When W_Sb in WSb2O6 (space group P-1) (Wyck. 2i, x/a = 0.38, y/b = 0.92, z/c = 0.33) is calculated with r²SCAN with HSE06 band edges (remark: further charges may be stable), the zero-phonon line energy E_ZPL for capture of a hole by the defect with charge +2 is 2.05 eV, the relaxation energy for hole capture in charge state +2 is 0.81 eV, the average vibrational quantum for hole capture by a center of charge +2 is 75 meV, the Huang–Rhys factor (lower bound) for hole capture in the +2 charge state is 10.8, the classical energy barrier for hole capture by multiphonon emission at charge +2 is 0.47 eV and the peak emission energy Eem for hole capture at charge +2 (if radiative) is 1.24 eV.
When the (010) facet of Ba3ZnAl4 (space group Pmmn) (top layer Ba, then Al) is calculated with DFT-r2SCAN, the work function is 1.63 eV.
When the nickel–vanadium anti-site defect pair in NiVO4 (space group C2/m) (charge: 0) is calculated with r²SCAN+U, the energy cost of swapping two nearby atoms is 1.25 eV.
When CuSb2F12 (space group P-1) is calculated with r²SCAN+rVV10, the electron affinity of the monolayer is 8.13 eV, the vertical distance between the top and bottom atoms of a layer is 7.39 Å, the centre-to-centre layer separation in the crystal is 8.18 Å and the shortest distance between atoms in adjacent layers is 2.83 Å.
We ran DFT-r2SCAN on the (010) surface of Ag2CdZn3Ga2S8 (space group P1) (ending in CdZnS2 over GaS, from the bulk band edges) and found that its E_vac − E_CBM is 4.20 eV.
We ran DFT-r2SCAN on the (100) facet of perovskite YbCrO3 (top layer 2 O, then Yb) and found that its Yb magnetic moment (topmost sites, within atomic spheres) is 0.73 μ_B and its Cr magnetic moment (topmost sites, within atomic spheres) is 2.02 μ_B.
We ran r²SCAN+rVV10 on the (0001) facet of W3MoSe4S4 (space group P-6m2) (top layer S, then W, S, Se and Mo and, on the other side, top layer Se, then W) and found that its average surface energy of the two slab faces is 0.20 J/m2, its cleavage energy Ecl is 24.9 meV Å⁻² and its average tensile surface stress (τ11 + τ22)/2 is 0.0 N/m.
We ran r²SCAN with HSE06 band edges on V_Si in bridgmanite (MgSiO3) and found that its ZPL energy for electron capture by the -3 charge state is 4.88 eV, its relaxation energy for electron capture in charge state -3 is 1.76 eV, its average vibrational quantum for electron capture by a centre of charge -3 is 80 meV, its lower limit of the Huang-Rhys parameter for electron capture at q = -3 is 22.0, its classical electron capture barrier for charge state -3 is 1.38 eV and its emission peak energy for radiative electron capture in charge state -3 is 3.12 eV.
When the (100) facet of Y4Ni3Pt (space group Pm) (top layer YPt, then YNi) is calculated with DFT-r2SCAN, the work function is 3.13 eV.
We ran r²SCAN with HSE06 band edges on H_i in CaCu2O4 (space group I41/a) and found that its no. of unpaired electrons for defect charge +1 is 0.00 and its no. of unpaired electrons for defect charge 0 is 1.
We ran DD-RSH-CAM on N on O's site in Ba2MgGe2O7 (space group P-421m) (site 2c at 0 0.5 0.84) and found that its ε(0/+) − Ev is 2.26 eV, its Ec − ε(0/+) is 5.46 eV, its ε(-/0) − Ev is 4.12 eV and its Ec − ε(-/0) is 3.60 eV.
When the (100) facet of La2MgCo (space group C2/m) (top layer Mg, then La) is calculated with DFT-r2SCAN, the work function is 3.53 eV.
When Na on Sr's site in orthorhombic Sr2Si (space group Pnma) (site 4c at 0.15 0.25 0.58, in the growth that favours it most) is calculated with r²SCAN with HSE06 band edges, the formation energy (EF = Eg/2) is 0.59 eV.
We ran DFT-r2SCAN on the (11-23) facet of Zr3O (space group R-3c) (top layer 3 Zr, then O) and found that its work function is 3.79 eV.
When the (010) facet of Ba6Bi3O (space group Cmc21) (top layer 2 Ba, then Ba) is calculated with r²SCAN+rVV10, the work function is 2.57 eV.
When C_As in CuGeAsS (space group R3m) (optimal growth conditions for forming the defect) is calculated with r²SCAN with HSE06 band edges, the formation energy (EF = Eg/2) is 2.24 eV.